Simulation summary

a mean-field microkinetic model on optB88-vdW//rev-vdW-DF2 (worse than guessing on published processes) gives thermal ALD of MoSi2 on Mo/Si-terminated tetragonal MoSi2(110) from MoH2Cp2, then SiH3Cl (doses: 10 Pa for 2 s then 100 Pa for 10 s, with 5 s purges) (remark: this model missed its lab check; the precursor already loosens a ligand as it lands; the model has no sink for the precursor's carbon, so any that stays limits growth; no growth of MoSi2, with solid SiC favoured; that may be false, as this functional puts deposition too far uphill) a net areal density of Mo atoms added per cycle at 100 °C of 0.00 atoms/nm², a net areal density of Si atoms added per cycle at 100 °C of 0.00 atoms/nm², a net areal density of Mo atoms added per cycle at 200 °C of 0.00 atoms/nm² and a net areal density of Si atoms added per cycle at 200 °C of 0.00 atoms/nm².

ωB97M-V/SMD//B3LYP-D4 gives the oxidation of the Si–Ge linkage in the SiGe model compound SiF₃–Ge(SiH₃)₃ with AcOOH in H2O (explicit solvation by 3 extra waters, 1 molar etchant, oxidation in more than one elementary step) (remark: this method missed its lab check) a product complex (PC) electronic energy relative to infinitely separated reactants of -504.3 kJ/mol.

DFT (r2SCAN) predicts that Sb migration by the interstitial mechanism in rhombohedral LaAlO3 [R-3c] (path: the lowest for long-range travel, charge +3) (remark: rough, as the host's stress is far from linear; a rival form or path lies close; an unconfirmed saddle; it may have changed its form; not checked against measurements) has a lowest migration barrier over all orientations with uniaxial stress along [100] giving +1% strain of 1.819 eV.

PBEsol on HSE06 geometries predicts that O_N–Mg_B in h-boron nitride [P6₃/mmc] (at the measured lattice, charge -1, spin 1/2, about Cs symmetry, nucleus: N with 3 B at 1.44 to 1.51 Å and 1 Mg at 2.29 Å, 1.51 Å from the atom with the most spin) (remark: the sign means little, as η is near 1) has a C_Q(¹⁴N) of -0.56 MHz.